phonons at Γ and the response to a field (r²SCAN+rVV10) gives AuCuSiTe₄Zn (space group I4̄) an AMSET input static dielectric constant ε0 of 14.1 and a ħω_po of 19 meV.
r²SCAN+rVV10 gives the (301) facet of Br₅KSn₂ (space group I4/mcm) a surface energy γ of 0.26 J/m².